niobium cobalt silicide (Nb$_{4}$CoSi) (No. 124) was studied in r2SCAN meta-GGA, where its L* (CIELAB colour) equals 81, its CIELAB a* equals -1, its yellowness (b*) equals 2 and its C* (CIELAB color) equals 3.